Computed values

Within PET-OMat-S (machine-learned potential), the (010) surface plane of MnP-type ZrTe in Pnma (5.7 Å thick film) is found to have a surface energy of 0.83 J/m².